crystal & space group & system & theory & remark & result \\
\hline
amorphous indium gallium zinc oxide with an atomic ratio of In:Ga:Zn = 1:1:4 & - & Ga atom (bonded to 4 O at 1.78 to 1.92 Å), defect-free, melt-quenched sample 3 & HSE06 on r2SCAN geometries & such values missed their lab check; a learned potential made the glass & C_Q(⁷¹Ga) -24.2 MHz \\
zinc-blende AlSb & - & zinc atom occupying an aluminum lattice site (Zn$_{\mathrm{Al}}$), 1E20 defects/cc, defect charge -1, free-carrier scattering off & HSE06 (partly with r2SCAN force constants) + T-matrix and Boltzmann transport & the same calculation in r2SCAN missed its lab check on dopants that give free carriers & κ$_L$ (300 K, defect mass perturbation only) 54.3 W/(m·K) \\
gaseous CF3COF & - & name: trifluoroacetyl fluoride & PBE0-D3(BJ)//ωB97X-D3(BJ) & - & ionization energy without geometry relaxation 12.72 eV; IP_ad 12.03 eV \\
low-density a-InGaZnO$_4$ model with ρ = 4.75 g·cm⁻³ & - & O atom (bonded to 3 In and 1 Zn; 3.91 Å from the defect) at interstitial H (charge -1; as H on metal; nearest metals Ga at 1.6 Å, In at 2.6 Å, Zn at 2.7 Å, In at 3.4 Å and Ga at 3.6 Å) & HSE06 on r2SCAN geometries & such values missed their lab check; a learned potential made the glass; usually not the lowest form at this charge & ¹⁷O quadrupolar coupling constant C_Q 1.48 MHz \\
aqueous conversion of [Pb(C2O4)(H2O)2] (distorted seesaw, singlet, ligand bound by 2 carboxyl O) to [Pb(C2O4)(H2O)3] (square pyramidal, singlet, ligand bound by 2 carboxyl O) & - & balanced by liquid water; ligand, in any protonation state: oxalate & ωB97M-V/SMD//B3LYP-D4 with no outer waters & not checked against measurements & standard Gibbs free energy change at 25 °C 5.2 kJ mol⁻¹ \\
AlN(10-10), with one NH2 on each top Al and one H on each top N & - & band of the symmetric N-H stretch of weakly hydrogen-bonded NH2 bonded to Al and Hf (one mode per cell) at the reacting site after the step N-H* + Hf(NEtMe)4 → N-Hf(NEtMe)3* + HNEtMe, 0.9 nm² cell & r2SCAN+rVV10 & noisy force constants; the product may have lower forms & Cartesian IFC between the bonded atoms in the bond direction 37.9 eV/Å² \\
Si/Ti-terminated Ti$_5$Si$_3$(0001) with an adlayer of F atoms & - & surface cell area 1.44 nm² & RPBE//rev-vdW-DF2 & not checked against measurements; its magnetic state may differ from rev-vdW-DF2's; the program warned about an electronic state & adlayer formation energy per adsorbate at 0.7/nm², with gas-phase F$_2$ as the reference state -4.82 eV; adlayer formation energy per adsorbate at 2.1/nm², with gas-phase F$_2$ as the reference state -4.80 eV \\
the gas-phase dissociative electron attachment e⁻ + Mn(OAc) → Mn + OAc⁻ & - & - & CCSD(T)//ωB97X-D3(BJ) & not checked against measurements & 0 K thermochemical threshold energy 0.58 eV \\
amorphous indium gallium zinc oxide with an atomic ratio of In:Ga:Zn = 1:3:2 & - & O atom (neighbours Ga at 1.90 Å (which has 4 O), Zn at 2.07 Å (3 O), In at 2.08 Å (6 O), In at 2.42 Å (5 O); 3.24 Å from the defect) at an O vacancy (charge +1; the missing O was bonded to 2 In, 1 Ga and 1 Zn; nearest metals In at 2.1 Å, Zn at 2.2 Å, In at 2.4 Å, Ga at 3.0 Å and Zn at 3.1 Å) & HSE06 on r2SCAN geometries & not checked against measurements; a learned potential made the glass; this form is never the stable one in HSE06 & isotropic ¹⁷O hyperfine constant a$_{iso}$ -90.0 MHz; principal value of A(¹⁷O) with the smallest magnitude -80.0 MHz; ¹⁷O hyperfine principal value (intermediate in magnitude) -80.0 MHz; principal ¹⁷O hyperfine coupling constant of largest magnitude -109 MHz \\
4H-SiC & - & cobalt interstitial defect (Co$_{\mathrm{i}}$), 4H, q = 0, S = 1/2, approx. Cs point group & DD-PBE0 on HSE06 geometries & this charge is never the stable one & total carbon spin population 0.20 electrons; total cobalt spin population 0.78 electrons; total silicon spin population 0.02 electrons \\
the gas-phase dissociative electron attachment e⁻ + NbI3 → NbI2 + I⁻ & - & - & r2SCAN-D4//ωB97X-D3(BJ) & not checked against measurements & 0 K thermochemical threshold energy 0.02 eV \\
first transition state in the aqueous cleavage of the Si-O bond of Si(OSiH3)3-OSiH3 (a cluster model of SiO2) by acid hydrolysis with H3O⁺ & - & 3 further explicit waters, etchant at 1 mol/L, associative path; at this point: Si-O forms & B3LYP-D4/C-PCM & the vibrations don't confirm a saddle & silicon–oxygen separation along the bond to the leaving group 1.739 Å; unsigned wavenumber of the imaginary mode 16 1/cm; d(Si–O) of the forming bond 2.113 Å; angle between the forming bond and the leaving-group bond 178 deg \\
atomic H adsorbed on amorphous SiO2 with 4.1 Si-CH3 per nm² & - & coverage 0.69 per nm², reacted: CH4 (with CH3 from the surface, unbound) & RPBE-D3//r2SCAN+rVV10 & not checked against measurements; one small patch, and a learned potential made the glass; other products may be lower & reactive adsorption energy relative to the gas-phase molecule (negative = exothermic) -0.89 eV \\
clean C54-TiSi$_2$(001) & - & intact adsorbed iPrOH, areal coverage of 0.64 per square nanometer & r2SCAN on r2SCAN+rVV10 geometries & the thin slab distorts; the surface is metastable, as it has a lower form & post-adsorption work function φ 3.12 eV \\
Hf3Al3C5 & P63/mmc & r2SCAN structure & HSE06 + Boltzmann transport with a constant relaxation time & the same calculation in r2SCAN missed its lab check on Hall coefficients for a constant mean free path; so anisotropic that a polycrystal's value can lie far from the mean; numerically unsure, as it hardly conducts in one direction & ordinary Hall coefficient R$_0$ at 295 K in a weak field parallel to a (negative for electron-like carriers) -6.08 ×10⁻¹⁰ m³/C; ordinary Hall coefficient R$_0$ in the low-field limit (T = 295 K, H ∥ c, negative for electrons) -5.26 ×10⁻¹⁰ m³/C; direction-averaged ordinary low-field Hall coefficient R$_H$ at 295 K (negative for electrons) -5.81 ×10⁻¹⁰ m³/C \\
gas-phase reaction SiI4 → SiI3 + I & - & - & PBE0-D3(BJ) & - & Si-L bond length in the reactant (L = leaving ligand, bound through I) 2.431 Å; sum of Wiberg-Mayer bond orders to the leaving ligand 0.96; relaxed force constant (1/compliance constant) of the scissile bond 180 N/m; QTAIM charge of the leaving ligand in the reactant -0.51 e; ΔE$_{elec}$ for dissociation into unrelaxed fragments 296 kJ mol⁻¹ \\
fluorinated α-Al$_2$O$_3$(0001) with 10.2 F/nm² & - & ligand transfer F* + Si(CH3)4 → CH3* + SiF(CH3)3, which hands CH3 to a top Al atom (originally bonded to 2 O and 2 F), 1.37 nm² surface cell & r2SCAN+rVV10 & the starting site has a lower form & C-Al separation at the saddle point (bond formed in the reaction) 2.00 Å; Si-F separation at the saddle point (bond formed in the reaction) 2.18 Å; interatomic Si-C distance in the activated complex (bond cleaved by the reaction) 2.49 Å; interatomic F-Al distance in the activated complex (bond cleaved by the reaction) 1.73 Å; lower bound on the imaginary frequency of the first-order saddle point 191 1/cm \\
LaIr$_5$ & P6/mmm, no. 191 & r2SCAN-relaxed structure & PBEsol + Boltzmann transport with a constant mean free path & the same calculation in r2SCAN missed its lab check & apparent charge-carrier density from the modulus of the mean Hall constant at 295 K 4.07 ×10²² cm⁻³; μ$_H$/λ at 295 K (mean free path λ in nm) 2.00 cm²/Vs \\
dimer-reconstructed Si(100)-(2×1) surface with each dimer atom capped by one Cl & - & etch step (*Ge)(*Si)SiCl2 + HCl(g) → (*Si)SiCl3 + *GeH (HCl breaking the Si-Ge back bond; once the site has reacted with 1 Cl2; Ge in place of one of the site's Si neighbours), 1.18 nm² surface cell & HSE06-D3(BJ)//r2SCAN+rVV10 with a CCSD(T) cluster correction & r2SCAN+rVV10 missed its lab check on barriers; includes the strain of a crowded layer & activation energy E$_a$, referenced to the adsorbed state 1.74 eV; relative energy of the transition state, with the separated reactants as zero 1.61 eV; reverse reaction barrier 2.53 eV; effective activation energy E$_a$,eff (largest uphill climb from any state to a later one) 1.74 eV \\
the reaction Ti(cyclo[CCHCHCHCH])* → Ti* + cyclo[CCHCHCHCH]* on Si-terminated TiSi(210) (axes b < c < a) & - & - & harmonic transition-state theory on r2SCAN+rVV10//rev-vdW-DF2 & the same calculation in rev-vdW-DF2 missed its lab check on barriers & decadic logarithm of the forward rate coefficient in s⁻¹ at 200 °C -4.5; decadic logarithm of the forward rate coefficient in s⁻¹ at 300 °C -1.5; decadic logarithm of the forward rate coefficient in s⁻¹ at 400 °C 0.6; log10(k$_{rev}$/s⁻¹) at 300 °C, per site at unit coverages 9.6 \\
a-GaZnO (Ga:Zn = 2:1) & - & interstitial H (charge 0; as H on metal; nearest metals Zn at 1.7 Å, Zn at 1.8 Å, Zn at 2.1 Å, Ga at 3.3 Å and Ga at 3.5 Å) & DFT-r2SCAN & not checked against measurements; a learned potential made the glass; this form is never the stable one in HSE06 & root-mean-square width of the entire electron spin resonance spectrum arising from indium, gallium and hydrogen hyperfine interactions 7.9 mT; standard deviation σ of the entire In, Ga and H hyperfine pattern in ESR after removing the nucleus with the largest contribution 0.9 mT; fractional spin participation ratio in a supercell of approximately 170 atoms 0.051 \\
gas-phase ion-pair formation e⁻ + RuCpCl(CO) → RuCl(CO)⁻ + Cp⁺ + e⁻ & - & - & B2GP-PLYP-D3(BJ)//ωB97X-D3(BJ) & not checked against measurements & 0 K thermochemical threshold energy 9.94 eV \\
the gas-phase ion-pair formation e⁻ + InH2(OH) → InH(OH)⁺ + H⁻ + e⁻ & - & - & r2SCAN-D4//ωB97X-D3(BJ) & not checked against measurements & 0 K thermochemical threshold energy 9.34 eV \\
gaseous OiPr & - & name: isopropoxyl radical & ωB97X-D3(BJ) & - & zero-point energy 2.589 eV \\